DFT results

formula	symmetry	case	theory	remark	log10 of the equilibrium concentration of dissolved S in atoms per host atom at 100 °C	log10 of the equilibrium concentration of dissolved S in atoms per host atom at 400 °C	log10 of the equilibrium concentration of dissolved S in atoms per host atom at 800 °C
Mo3Si	Pm-3n	interstitial S, under 1 bar of S2, if no compound forms	r²SCAN	not checked against measurements	-73.3	-42.5	-28.2